Computed values

formula; method; remark; result; experimental value
F-43m LiZnP(110) on Fd-3m Si(100), fit 4; r2SCAN+rVV10 with HSE06 band edges; -; "valence-band offset (LiZnP minus Si) -0.231 eV; conduction-band offset (LiZnP minus Si) 0.506 eV"; -
GaAs(111)B [F-43m] covered by PbS(111) [Fm-3m], fit 3; r2SCAN+rVV10; -; "work per unit area to separate the interface into two free surfaces 1.05 J/m2; shortest interatomic distance across the interface 2.29 angstrom; interfacial dipole -1.44 eV"; -
In2Se3-oct/GaS van der Waals heterostructure; r2SCAN+rVV10 with HSE06 band edges; this method failed a lab check: barrier for holes; valence-band offset (GaS minus In2Se3-oct) 0.0340 eV; -
In0.1875Al0.6875Ga0.125P/AlP heterostructure, pseudomorphic on In0.1875Al0.6875Ga0.125P(001); HSE06 with spin–orbit coupling; -; "conduction-band offset (AlP minus In0.1875Al0.6875Ga0.125P) -0.226 eV; valence-band offset (In0.1875Al0.6875Ga0.125P minus AlP) 0.129 eV; calculated Eg(In0.1875Al0.6875Ga0.125P) 2.20 eV; calculated Eg(AlP) 2.10 eV"; -
double-layer NbRhTe4; r2SCAN+rVV10; -; "normal stiffness 55.7 GPa/nm; shear stiffness per unit area 20.2 GPa/nm; interlayer gap between outermost atomic planes 2.71 angstrom"; -
Ge(100) [Fd-3m] covered by KBr(100) [Fm-3m]; r2SCAN+rVV10; -; "work per unit area to separate the interface into two free surfaces 0.281 J/m2; shortest interatomic distance across the interface 2.71 angstrom; interfacial dipole -1.21 eV"; -
CdTe(110) [F-43m]/TiO2(110) [P42/mnm] interface; r2SCAN+rVV10 with HSE06 band edges; -; "valence-band offset (CdTe minus TiO2) 2.48 eV; conduction-band offset (CdTe minus TiO2) 0.396 eV"; the interface of TiO2 with CdTe: conduction band offset 0.7 eV (CdTe's edge is the higher, from measured band energies plus literature band gaps, XPS and UPS)
Pnma Co2Si(100) on Cmc21 K2S3(010), fit 2; r2SCAN+rVV10; this method failed a lab check: work of separation; work per unit area to separate the interface into two free surfaces 2.61 J/m2; -